compound	space group	system	method	remark	result
hexagonal Hf₃Ni₄Si₂	P6̄2m, no. 189	-	r²SCAN	-	DOS(EF) (with SOC) 0.83 per eV per atom; atomization energy per atom with SOC 5.77 eV atom⁻¹
monoclinic GeSbTe₂Y₄	P2/m, no. 10	-	r2SCAN+rVV10	-	spectral position of the reflectivity minimum 430 nm; dip reflectivity R_dip 31 %
cubic HfO₆RuSr₂	Fm3̄m, no. 225	-	r²SCAN	-	average net Bader charge per Sr atom 1.64 e; average net Bader charge per Hf atom 2.62 e; average net Bader charge per Ru atom 1.90 e; average net Bader charge per O atom -1.30 e
orthorhombic AlLiS₂	Pna2₁, no. 33	-	r²SCAN	-	Li-site Vzz 0.031 ×10²¹ V/m²; Li quadrupolar asymmetry parameter ηQ 0.72; unsigned quadrupole coupling constant (QCC) of Li 0.030 MHz; highest-frequency Li NQR line 0.016 MHz; Al-site Vzz -0.168 ×10²¹ V/m²; Al quadrupolar asymmetry parameter ηQ 0.43
monoclinic O₅V₂	Cc, no. 9	-	r2SCAN + SOC	-	valence-band spin splitting Δv 0.00 meV; spin splitting of the conduction band 0.00 meV
monoclinic O₁₃Sb₂Se₄	Pc, no. 7	-	r2SCAN shifted to the HSE06 gap	-	photon energy at which the direct absorption coefficient reaches 1 μm⁻¹ 4.36 eV; calculated energy difference ΔE (absorption onset minus band gap) 0.66 eV; photon energy at which the direct absorption coefficient reaches 10 μm⁻¹ 4.61 eV; direct optical absorption coefficient α at λ = 589 nm 0.00 per μm; photovoltaic efficiency limit of a 0.5 μm film from direct optical transitions 0.1 %
rhombohedral Cl₆NpSn	R3̄, no. 148	-	r2SCAN+rVV10	-	valence-band effective DOS at room temperature 4.2e+19 cm^-3; energy offset ΔE to the next same-spin valence band 0.40 eV; energy separation between the spin-up and spin-down valence-band maxima 0.29 eV
monoclinic C₂₀H₁₅BrO₃S	P2₁, no. 4	-	r2SCAN+rVV10	-	hole effective mass along a 5.6 m_e; b-axis hole effective mass 10 m_e
tetragonal BeHg₃Te₄	I4̄2m, no. 121	-	r2SCAN+rVV10	-	band gap pressure coefficient 70.2 meV/GPa; calculated hydrostatic deformation potential of the gap (dE_g/dlnV) -3.33 eV; calculated derivative of the smallest direct gap with respect to ln V -3.33 eV; bulk modulus 47.4 GPa
monoclinic PdPt₈Ru₂	C2/m, no. 12	Ru-99 Moessbauer spectrometry	r²SCAN	-	δIS (Ru, rel. to Ru metal) -0.29 mm/s; quadrupolar coupling constant at the Ru nucleus -0.03 mm/s; Ru-site Vzz -0.37 ×10²¹ V/m²; Ru quadrupolar asymmetry parameter ηQ 0.78
hexagonal Ga₃Pt₂RuSc₃	P6̄2m, no. 189	-	r²SCAN	-	real part ε1 of the complex permittivity for 633 nm light 4.6; imaginary part of the relative permittivity at 633 nm 15
RbOsF6	R-3	-	r²SCAN	-	E(next same-spin CB) − E(lowest CB) 0.01 eV; energy offset ΔE to the next same-spin valence band 0.00 eV
monoclinic H₂PbS₂	Pm, no. 6	-	r2SCAN shifted to the HSE06 gap + SOC	-	refractive index at 589 nm normal to the ab plane 2.60; n (E ∥ a, λ = 589 nm) 3.24; refractive index n along [010] at λ = 589 nm 3.31
orthorhombic Al₃AuY	Pnma, no. 62	-	r²SCAN	-	ρλ along the worst axis 44.9 ×10⁻¹⁶ Ω m²
rhombohedral AgPd₄Pt₂	R3̄m, no. 166	-	r²SCAN	-	atomic volume 15.3 A^3/atom
TiTa2Si	Cmcm	-	r²SCAN	-	absorption cross section per unit volume of a small sphere in water from 400 to 700 nm 13 μm²/μm³; absorption cross section per unit volume of a small sphere in water from 700 to 1350 nm 4.3 μm²/μm³
RbCu2NiCl8	P-3	-	r2SCAN+U+rVV10	-	per-atom electron population of the occupied Rb(4p) states 6.0; mean energy of the filled rubidium 4p states measured from the Fermi level -8.59 eV; per-atom electron population of the occupied Cu(3d) states 9.3; mean energy of the filled copper 3d states measured from the Fermi level -3.57 eV; per-atom electron population of the occupied Ni(3d) states 8.3; mean energy of the filled nickel 3d states measured from the Fermi level -3.30 eV
orthorhombic Ag₄Ga₅In₂	Immm, no. 71	-	r²SCAN	-	ρλ along the worst axis 15.8 ×10⁻¹⁶ Ω m²
Na3HfF7	Cm	-	r²SCAN	-	bandgap (r2SCAN, SOC not included) 7.13 eV
trigonal NaP₂RbZn₂	P3̄m1, no. 164	-	r²SCAN	-	electron density-of-states effective mass 0.60 m_e; effective DOS Nc (T = 300 K) 1.2e+19 cm^-3; CB1–CB2 separation 0.82 eV; mh* 0.46 m_e; hole DOS effective mass 1.3 m_e; valence-band effective DOS at room temperature 3.7e+19 cm^-3
orthorhombic Li₃MnO₄	Pmn2₁, no. 31	-	r2SCAN+U shifted to the HSE06 gap	-	n (E ∥ a, λ = 589 nm) 1.96; refractive index n along [010] at λ = 589 nm 1.98; n (E ∥ c, λ = 589 nm) 1.96
monoclinic H₂O₄PRb	P2₁/m, no. 11	-	r²SCAN	-	per-atom electron population of the occupied O(2p) states 5.1; centre of gravity of the occupied O 2p states with respect to the top of the valence band -2.73 eV
trigonal Co₂GaGe₂	P3̄m1, no. 164	-	r²SCAN	metallic, and in good metals electrons carry most of the heat	electronic thermal conductivity from the Wiedemann–Franz law at room temperature 60 W/(m·K); K/G 2.37; longitudinal sound velocity 5.40 km/s; transverse acoustic velocity 2.81 km/s; mean sound velocity vm 3.14 km/s; Debye temp. 394 K; minimum lattice thermal conductivity κ_min 1.1 W/(m·K)
orthorhombic In₃La₆Rh	Pnnm, no. 58	-	r²SCAN	-	ρλ along the worst axis 40.4 ×10⁻¹⁶ Ω m²
Hf3Fe2Ru	P4/mmm	-	r²SCAN	-	optical reflectivity R at 450 nm 51 %; optical reflectivity R at 550 nm 47 %; optical reflectivity R at 633 nm 48 %; optical reflectivity R at 650 nm 48 %
tetragonal Mg₁₂Sc₃Y	P4/mmm, no. 123	-	r²SCAN	-	nearest-neighbour Mg–Mg distance 3.17 Å; Sc–Mg nearest-neighbor distance 3.17 Å; Y–Mg nearest-neighbor distance 3.24 Å
monoclinic AlPtY₂	P2₁/m, no. 11	-	r²SCAN	-	ε2 at 0.5 eV excluding the intraband (Drude) term 60; ε2 at 0.75 eV excluding the intraband (Drude) term 53; ε2 at 1 eV excluding the intraband (Drude) term 40; ε2 at 1.25 eV excluding the intraband (Drude) term 29; ε2 at 1.5 eV excluding the intraband (Drude) term 22; ε2 at 2 eV excluding the intraband (Drude) term 13
monoclinic Cu₂PaS₄Tl₂	C2/m, no. 12	-	r²SCAN	-	magnetization 0.056 T; Fermi-level spin polarization 78 %
tetragonal GeTi₂	I4/mcm, no. 140	-	r²SCAN	-	unsigned quadrupole coupling constant (QCC) of Ge 57.5 MHz; highest-frequency Ge NQR line 9.59 MHz
triclinic C₆H₁₆Br₄CuN₂	P1̄, no. 2	-	r2SCAN+rVV10	-	E_above_hull 77 meV atom⁻¹; E_coh 3.86 eV atom⁻¹; D_calc 2.51 g cm⁻³
tetragonal Ga₂Rh₂Sr	P4/nmm, no. 129	-	r²SCAN	-	real part ε1 of the complex permittivity for 633 nm light -7.4; imaginary part of the relative permittivity at 633 nm 18
triclinic C₂FeO₆Zn	P1̄, no. 2	-	r2SCAN+U	-	electron effective mass m* along a direction tilted 13° from the reciprocal axis b* 3.4 m_e; me* (11° from [101̄]) 6.2 m_e; me* (19° from [11̄1]) 8.9 m_e